py-sc-fermi, on r²SCAN's energies with HSE06's band edges gives WLa6O12 in R-3 a Fermi energy EF above the valence band maximum at 700 K of 1.44 eV and a common logarithm of the number of mobile holes per cubic centimetre at 700 K of 11.4.
py-sc-fermi, on r²SCAN's energies with HSE06's band edges predicts that cristobalite-type boron arsenate in I-4 has a Fermi energy EF above the valence band maximum at 700 K of 2.46 eV and a common logarithm of the number of mobile holes per cubic centimetre at 700 K of 3.7.